Calculated properties

| crystal | case | method | remark | result |
|---|---|---|---|---|
| the reaction Ru(acac)3* + H* → Ru(acac)2* + Hacac* on Al/Ru-terminated RuAl(110) | Hacac: acetylacetone (enol), acac: acetylacetonate | r²SCAN+rVV10//rev-vdW-DF2 | this method puts whole depositions too far uphill; the slab's lower magnetic state isn't used | energy change of the surface reaction, each species adsorbed on its own -0.23 eV |
| the reaction CH3CCH2* → CH3CCH* + H* on Al-terminated Ni2Al3(10-11) | - | rev-vdW-DF2 | not checked against measurements | energy change of the surface reaction, each species adsorbed on its own -0.38 eV |
| splitting of chemisorbed SiCl$_3$OH into adsorbed SiCl$_2$OH and a chlorine adatom on Si-terminated Mo$_5$Si$_3$(110) | - | optB88-vdW//rev-vdW-DF2 | not checked against measurements | energy change of the surface reaction, each species adsorbed on its own -1.60 eV |
| reaction CoCl$_2$* + SiCl$_3$* → CoCl* + SiCl$_4$* on the Co/Si-terminated CoSi$_2$(110) surface | - | RPBE//rev-vdW-DF2 | this method puts whole depositions too far uphill | energy change of the surface reaction, each species adsorbed on its own -0.23 eV |
| *N$_2$O → *NO + *N on CO*-precovered Ir(111), 7.8 CO* nm⁻² | 1.03 nm² cell | r²SCAN+rVV10//rev-vdW-DF2 | not checked against measurements; the layer rearranges into a higher form than its reference, and a lower one may exist | energy change of the surface reaction, each species adsorbed on its own -0.95 eV |
| N$_2$H$_4$(ads) → NH$_2$NH(ads) + H(ads) on chd-precovered (1.3 nm⁻²) Ru(0001) | 1.59 nm² cell, chd: 1,3-cyclohexadiene | optB88-vdW//rev-vdW-DF2 | not checked against measurements; the search may have missed a lower arrangement of the layer | energy change of the surface reaction, each species adsorbed on its own -0.77 eV |
| reaction TiCpCl3* + SiCl3* → TiCpCl2* + SiCl4* on Si/Ti-terminated Ti5Si3(0001) | - | r²SCAN+rVV10//rev-vdW-DF2 | this method puts whole depositions too far uphill; run without spin, with rev-vdW-DF2's change with spin added; the program warned about an electronic state; an adsorbate's ring lies on the surface, and has nearly left its metal | energy change of the surface reaction, each species adsorbed on its own 0.01 eV |
| the reaction Al(dmap)Cl* → AlCl* + dmap* on Al/Cu-terminated η2-CuAl(001) (axes b < c < a) | dmap: 1-dimethylamino-2-propoxide | optB88-vdW//rev-vdW-DF2 | this method puts whole depositions too far uphill | energy change of the surface reaction, each species adsorbed on its own 0.51 eV |
| fragmentation of surface-bound SiH$_2$N(CH$_3$)$_2$ into N(CH$_3$)$_2$ and SiH$_2$ adsorbates on NiSi(010) (Ni and Si in the terminating layer, unit cell edges b < a < c) | - | rev-vdW-DF2 | not checked against measurements | energy change of the surface reaction, each species adsorbed on its own -0.11 eV |
| splitting of Al(CH$_3$)$_3$F* into co-products Al(CH$_3$)$_2$F* and CH$_3$* on the (111) face of platinum | - | RPBE//rev-vdW-DF2 | this method puts whole depositions too far uphill; a bond is so stretched that an adsorbate may be little more than its pieces | energy change of the surface reaction, each species adsorbed on its own -0.76 eV |
| otherwise hydrogen-covered, 2×1-reconstructed (001) surface of silicon | reaction GeCl3* + H* → GeCl2* + HCl(g) (elimination from an adsorbed fragment; the group's Cl leaves with the other site's H) at neighbouring atoms of two dimers in one row (Ge-GeCl3 and Ge-H), 2.36 nm² cell | r²SCAN+rVV10 | not checked against measurements | ΔE (reaction, separated products, best site found) 1.42 eV |
| the reaction Hf(NH)Cl2* → Hf(NH)Cl* + Cl* on Hf/N-terminated HfN(100) | - | r²SCAN+rVV10//rev-vdW-DF2 | this method puts whole depositions too far uphill | energy change of the surface reaction, each species adsorbed on its own -0.02 eV |
| La$_2$O$_3$ in non-crystalline form | reaction La-O + HBr → La-Br + H-O of one molecule with one La-O bond, at one 2.36 Å bond picked for a low product, with the attacked La bonded to 6 O, and the leaving O to 3 La at angles of 105° and 114° to the bond | PBE0-D3(BJ) on r²SCAN+rVV10 geometries | the same calculation in r2SCAN+rVV10 missed its lab check on reaction energies; a learned potential made the glass; other bonds change too; the search is unsure in glasses with a metal; the molecule falls apart with no barrier; the attacked bond doesn't fully break | E(product) − E(empty glass) − E(free molecule) -3.05 eV |
| reaction Rh(EtCp)* → Rh* + (EtCp)* on Rh(100) | - | optB88-vdW//rev-vdW-DF2 | this method puts whole depositions too far uphill | energy change of the surface reaction, each species adsorbed on its own -0.24 eV |
| Ge(111), with one H on each top Ge atom | etch step (*Ge)GeH3 → *GeH + GeH2(g) (GeH2 leaving), 1.25 nm² cell | RPBE//r²SCAN+rVV10 | r2SCAN+rVV10 missed its lab check on desorption | energy of reaction to form the isolated products 1.79 eV |
| Si(100)-(2×1) slab fully Cl-capped at the dimers, one Cl per dimer atom | etch step (*Si)2(*SiCl)SiCl + Br(g) → Si-Br-Si, with the radical bridging the two atoms whose bond has parted (Br• breaking the Si-Si dimer bond), 1.18 nm² cell | HSE06-D3(BJ)//r²SCAN+rVV10 | not checked against measurements; its electronic state is in doubt; other bonds change too; without the halogen atom's spin-orbit coupling | reaction energy relative to the separated reactants -0.95 eV |